Simulation summary

Task: estimate the MACE-MPA-0 (machine-learned potential) result for Ge2HgPb3Te6 (C2/m, monoclinic) (remark: without LO-TO splitting).
Answer: highest zone-center phonon 123 cm-1

Task: estimate the SevenNet-l3i5 (machine-learned potential) result for La2O2Zn (I4/mmm, tetragonal).
Answer: elastic constant C44 4.62 GPa, Poisson's ratio (Hill average) 0.388, longitudinal speed of sound in a polycrystal 3.155 km/s, transverse speed of sound in a polycrystal 1.348 km/s and elastic Debye temperature 159.4 K

Q: What does DFT-LDA give for Cd3HgSe4 (R3m)?
A: The volume is 27.7 Å³/atom.

Task: estimate the evGW0@r2SCAN result for Ba2AsP7 (P1).
Answer: computed band gap 1.25 eV

Q: What does DFT (PBEsol) give for VGe (P213) (on the lattice of TaGe)?
A: The density of states within about 0.2 eV of the Fermi level is 0.677 states/eV per atom.

Q: What does DFT (PBEsol) give for AgMg2Pt (P4/mmm, tetragonal)?
A: The volume is 16.5 Å³/atom.

Q: What does DFT (PBEsol) give for Al4AsP3 (R-3m, rhombohedral)?
A: The density of states within about 0.2 eV of the Fermi level is 0.301 states/eV per atom.

Q: What does DFT (r2SCAN) give for Ge3Sn3Se2Te4 (C2/m)?
A: The volume is 28.5 Å³/atom.

Q: What does DFT (PBEsol) give for Mg4ZnSe5 (R-3m)?
A: The elastic constant C13 is 38.40 GPa, the elastic constant C33 is 126.0 GPa, the elastic constant C44 is 40.79 GPa, the Poisson's ratio (Hill average) is 0.248, the longitudinal speed of sound in a polycrystal is 5.124 km/s and the transverse speed of sound in a polycrystal is 2.967 km/s.

Q: What does PET-OMAD-S (machine-learned potential) give for MgSe2TeZn2 (P3m1, trigonal)?
A: The volume is 25.6 Å³/atom.

Task: estimate the DFT (r2SCAN) result for K2LiInBr2Cl4 (P1).
Answer: electron effective mass 0.98 m_e

Q: What does hybrid DFT (HSE06) give for Ag2S2SeSiTeZn (Cm, monoclinic)?
A: The computed band gap is 1.18 eV.

Q: What does revPBE0 give for As2BaSr2 (P-3m1, trigonal)?
A: The computed smallest direct gap is 2.804 eV.

Task: estimate the PET-MAD-S 1.6 (machine-learned potential) result for bismuth oxytelluride (Bi2O2Te) (I4/mmm, tetragonal) (under uniaxial strain of +3% in the [001] direction).
Answer: energy relative to the unstrained cell 4.684 meV/atom and uniaxial stress, positive in tension 2.470 GPa

Task: estimate the SG4 result for Ca3K2Rb2Sb4Sr (Fmm2, orthorhombic) (remark: doubtful).
Answer: hole mass (harmonic mean over directions) 2.311 m_e

Task: estimate the PBEsol+D3(BJ) result for Al3Ba2Sn (Pmm2, orthorhombic).
Answer: formation energy -0.34 eV/atom